First-principles data

crystal	symmetry	method	result
Cu2Au2InSb	No. 44	DFT (r2SCAN)	average distance from Au to its 6 nearest neighbors 2.698 angstrom
Ba4Cu2Au	No. 12	DFT (r2SCAN)	average distance from Au to its 6 nearest neighbors 3.114 angstrom; average distance from Cu to its 6 nearest neighbors 3.164 angstrom
Ni2CuAuTe8	C2/m	DFT (r2SCAN)	average distance from Au to its 6 nearest neighbors 2.824 angstrom; average distance from Cu to its 6 nearest neighbors 2.755 angstrom
Cs3AgAuI	No. 15	hybrid DFT (HSE06)	average distance from Au to its 6 nearest neighbors 3.802 angstrom; average distance from Ag to its 6 nearest neighbors 3.893 angstrom